Computed values

r2SCAN predicts that SrPbSO₆ (space group P312) (remark: without LO-TO splitting) has a highest-frequency Γ mode without LO–TO splitting of 713 cm⁻¹. rVV10 gives SnPbGe₂Te₆ (space group P312) (-1% biaxial strain in the (0001) plane) a density of states N(E) averaged over approximately EF ± 0.2 eV of 0.458 states/eV per atom, a strain energy Es of 1.227 meV/atom and a ⟨σ∥⟩ (tension positive) of -0.608 GPa. r²SCAN+rVV10 gives BaIr₂Ni (space group R3m) a calculated bandgap of 0.0 eV. PET-MAD-S 1.6 (machine-learned potential) predicts that MgHgZn₃Te₅ (space group R3m) (remark: without LO-TO splitting) has a highest-frequency Γ mode without LO–TO splitting of 288 cm⁻¹.